Crystal & System & Method & Remark & Result \\
\hline
the gas-phase reaction Ti(iPr)(NMe2)3 → TiH(NMe2)3 + propene & - & r²SCAN-D4//PBE0-D3(BJ) & not checked against measurements & reaction enthalpy at 298 K 106.4 kJ mol⁻¹ \\
gas-phase reaction Ti(NEt2)4 + H2 → TiH(NEt2)3 + HNEt2 & - & ωB97M-V//PBE0-D3(BJ) & not checked against measurements & reaction enthalpy at 298 K 70.5 kJ mol⁻¹; ΔG (298 K, 1 bar) 50 kJ mol⁻¹; ΔG (500 K, 1 bar) 35 kJ mol⁻¹; ΔG (700 K, 1 bar) 22 kJ mol⁻¹ \\
gas-phase reaction SiCl3OH → SiCl2O + HCl & - & rev-vdW-DF2//PBE0-D3(BJ) & not checked against measurements & reaction enthalpy at 298 K 253.8 kJ mol⁻¹ \\
gas-phase reaction ZnH(iPr) → ZnH2 + propene & - & PBE0-D3(BJ) & not checked against measurements & reaction enthalpy at 298 K 93.9 kJ mol⁻¹; entropy of reaction, ΔS_rxn (T = 298 K, P = 1 bar) 138 J/(mol K) \\
the gas-phase reaction Al(CH3)I2 → AlI2 + CH3 & - & rev-vdW-DF2//PBE0-D3(BJ) & not checked against measurements & reaction enthalpy at 298 K 311.7 kJ mol⁻¹ \\
the gas-phase reaction Si(NMe2)3(OtBu) → Si(NMe2)3(OH) + Me2C=CH2 & - & ωB97M-V//PBE0-D3(BJ) & not checked against measurements & reaction enthalpy at 298 K 64.7 kJ mol⁻¹; ΔG (298 K, 1 bar) 5 kJ mol⁻¹; ΔG (500 K, 1 bar) -37 kJ mol⁻¹; ΔG (700 K, 1 bar) -79 kJ mol⁻¹ \\
gas-phase abstraction Ru(C2H5)Cp(CO)2 + H → Ru(CH3CH)Cp(CO)2 + H2 & - & r²SCAN-D4//ωB97X-D3(BJ) & the same calculation in ωB97M-V missed its lab check on transition metals' reaction enthalpies & enthalpy of reaction at 298 K -46.4 kJ mol⁻¹ \\
gas-phase silylation Ti(N(CH3)2)2Cl2 + SiH4 → Ti(N(CH3)2)2(SiH3)Cl + HCl & - & ωB97M-V//ωB97X-D3(BJ) & not checked against measurements & enthalpy of reaction at 298 K 175.4 kJ mol⁻¹; ΔrG(100 °C, 1 bar) 172.2 kJ mol⁻¹; ΔrG(200 °C, 1 bar) 171.5 kJ mol⁻¹; ΔrG(300 °C, 1 bar) 170.6 kJ mol⁻¹; ΔrG(400 °C, 1 bar) 169.7 kJ mol⁻¹ \\
gas-phase reaction CH2CCHC(CH2)OH → CH2CCHC(CH2)O + H & - & rev-vdW-DF2//PBE0-D3(BJ) & not checked against measurements & reaction enthalpy at 298 K 348.1 kJ mol⁻¹ \\
gas-phase reaction Mo(acac)3 + H2 → MoH(acac)2 + Hacac & acac: acetylacetonato & PBE0-D3(BJ) & not checked against measurements & reaction enthalpy at 298 K 172.9 kJ mol⁻¹; entropy of reaction, ΔS_rxn (T = 298 K, P = 1 bar) 97 J/(mol K) \\
the gas-phase reaction CH3CH2NHCH3 → CH3CH2NH + CH3 & - & ωB97M(2)//PBE0-D3(BJ) & not checked against measurements & reaction enthalpy at 298 K 344.8 kJ mol⁻¹ \\
gas-phase reaction SiMe3(OMe) → SiHMe3 + HCHO & - & CCSD(T)//PBE0-D3(BJ) & not checked against measurements & reaction enthalpy at 298 K 188.8 kJ mol⁻¹ \\
gas-phase reaction Al(CH3CH(CH2)CH3)2(EtCp) → Al(CH3CH(CH2)CH3)2 + EtCp & - & ωB97M(2)//PBE0-D3(BJ) & not checked against measurements & reaction enthalpy at 298 K 344.0 kJ mol⁻¹ \\
gas-phase reaction CH3CHCHN(CH3)CH3 → HN(CH3)2 + CH3CCH & - & PBE0-D3(BJ) & not checked against measurements & reaction enthalpy at 298 K 165.4 kJ mol⁻¹; ΔS_reaction (T = 298 K, P = 1 bar) 162 J/(mol K) \\
the gas-phase reaction AlI3 → AlI2 + I & - & optB88-vdW//PBE0-D3(BJ) & not checked against measurements & reaction enthalpy at 298 K 298.0 kJ mol⁻¹ \\
gas-phase reaction RuCp2 + NH3 → RuCp(NH2) + CpH & - & r²SCAN-D4//PBE0-D3(BJ) & not checked against measurements & reaction enthalpy at 298 K 289.0 kJ mol⁻¹ \\
reaction of RuOF₄ with HCl to form RuOClF₃ and HF in the gas phase & - & r²SCAN-D4//ωB97X-D3(BJ) & the same calculation in ωB97M-V missed its lab check on transition metals' reaction enthalpies & enthalpy of reaction at 298 K -32.4 kJ mol⁻¹ \\
gas-phase reaction Ru(C2H5)Cp(CO) + Si(OH)(NH2)3 → RuH(OSi(NH2)3)(C2H5)Cp(CO) & second reactant: a molecular model of a silanol on nitride; surface modeled: silicon nitride & PBE0-D3(BJ)//ωB97X-D3(BJ) & not checked against measurements; a species has a lower, rearranged form & enthalpy of reaction at 298 K 52.1 kJ mol⁻¹ \\
the gas-phase silylation SiH3N(CH3)2 + Si2H6 → CH3N(CH3)SiH2SiH3 + SiH4 & - & ωB97M-V//ωB97X-D3(BJ) & not checked against measurements & enthalpy of reaction at 298 K 3.3 kJ mol⁻¹; ΔrG(100 °C, 1 bar) 6.7 kJ mol⁻¹; ΔrG(200 °C, 1 bar) 8.2 kJ mol⁻¹; ΔrG(300 °C, 1 bar) 9.7 kJ mol⁻¹; ΔrG(400 °C, 1 bar) 11.3 kJ mol⁻¹ \\
gas-phase reaction Al(Me-amd)I2 → AlI2 + Me-amd & Me-amd: N,N'-dimethylacetamidinate & PBE0-D3(BJ) & not checked against measurements & reaction enthalpy at 298 K 480.1 kJ mol⁻¹; ΔS_reaction (T = 298 K, P = 1 bar) 188 J/(mol K) \\
gas-phase abstraction Cu(iPr-amd) + OH → Cu(CH3CH(CH2)NC(CH3)NCH(CH3)CH3) + H2O & iPr-amd: N,N'-diisopropylacetamidinate & PBE0-D3(BJ)//ωB97X-D3(BJ) & the same calculation in ωB97M-V missed its lab check on transition metals' reaction enthalpies & enthalpy of reaction at 298 K -103.0 kJ mol⁻¹ \\
the gas-phase protolysis Ru(C2H5)Cp(CO)2 + HCOOH → Ru(HCOO)Cp(CO)2 + C2H6 & - & r²SCAN-D4//ωB97X-D3(BJ) & the same calculation in ωB97M-V missed its lab check on transition metals' reaction enthalpies & enthalpy of reaction at 298 K -53.9 kJ mol⁻¹ \\
the gas-phase reaction MeCpH → cyclo[C(CH2)CHCHCHCH] + H2 & MeCpH: 1-methylcyclopentadiene & ωB97M(2)//PBE0-D3(BJ) & not checked against measurements & reaction enthalpy at 298 K 124.5 kJ mol⁻¹ \\
gas-phase reaction CH3CH2OH + SiH(NH2)3 → H2 + Si(NH2)3(OCH2CH3) & second reactant: a molecular model of a hydride on nitride; surface modeled: silicon nitride & PW6B95-D3(BJ)//ωB97X-D3(BJ) & not checked against measurements & enthalpy of reaction at 298 K -109.9 kJ mol⁻¹ \\
gas-phase reaction PdCp(allyl) + H2O → Pd(allyl)(OH) + CpH & - & PBE0-D3(BJ) & not checked against measurements & reaction enthalpy at 298 K 133.0 kJ mol⁻¹; entropy of reaction, ΔS_rxn (T = 298 K, P = 1 bar) 32 J/(mol K) \\
gas-phase reaction Bi(OMe)3 → BiH(OMe)2 + HCHO & - & ωB97M-V//PBE0-D3(BJ) & not checked against measurements & reaction enthalpy at 298 K 126.5 kJ mol⁻¹; ΔG (298 K, 1 bar) 78 kJ mol⁻¹; ΔG (500 K, 1 bar) 45 kJ mol⁻¹; ΔG (700 K, 1 bar) 13 kJ mol⁻¹ \\
gas-phase reaction CH2C(OH)CHCO → CH2CCCO + H2O & - & ωB97M(2)//PBE0-D3(BJ) & not checked against measurements & reaction enthalpy at 298 K 144.5 kJ mol⁻¹ \\
gas-phase reaction InH2(NiPr2) → InH3 + iPrN=CMe2 & - & CCSD(T)//PBE0-D3(BJ) & not checked against measurements & reaction enthalpy at 298 K 91.9 kJ mol⁻¹ \\
gas-phase reaction Al(iPr-amd)(CH3)2 → Al(CH3CH(CH3)NC(CH2)NCH(CH3)CH3)(CH3) + CH4 & iPr-amd: N,N'-diisopropylacetamidinate & r²SCAN-D4//PBE0-D3(BJ) & not checked against measurements & reaction enthalpy at 298 K 141.5 kJ mol⁻¹ \\
gas-phase reaction CH3CCC(CH3)O → CH3CCCO + CH3 & - & RPBE//PBE0-D3(BJ) & - & reaction enthalpy at 298 K 291.0 kJ mol⁻¹ \\
gas-phase silylation reaction Al(C₂H₅)₃ + Si₂H₆ → Al(C₂H₅)₂(SiH₃) + SiH₃CH₂CH₃ & - & CCSD(T)//ωB97X-D3(BJ) & not checked against measurements & enthalpy of reaction at 298 K -8.6 kJ mol⁻¹ \\
reaction of MoO₂Br₂ with H₂O₂ to form MoO₂(OOH)Br and HBr in the gas phase & - & r²SCAN-D4//ωB97X-D3(BJ) & the same calculation in ωB97M-V missed its lab check on transition metals' reaction enthalpies & enthalpy of reaction at 298 K 8.1 kJ mol⁻¹ \\